| formula | symmetry | case | theory | remark | result |
|---|---|---|---|---|---|
| GaCu₂PtSc₄ | R-3m | (10-10) surface plane, d_slab = 4.0 Å | DFT-HSE06 | - | DOS near E_F (about ±0.2 eV) 0.722 states/eV per atom |
| GeSiC | P-3m1 | - | DFT-r2SCAN | - | cell parameter a 3.420 Å; lattice parameter c 8.752 Å |
| AuHf₄GeN₂ | P-6m2 | gold-site gallium, 1 in every 4 substituted | r²SCAN+SOC | doubtful | substitution energy 0.15 eV |
| Mn2Ni2PdCu | I4/mmm | - | N12 | - | DOS near E_F (about ±0.4 eV) 0.605 states/eV per atom; DOS spin polarization near E_F -21.92 %; max. atomic spin moment m_s 3.525 Bohr magnetons |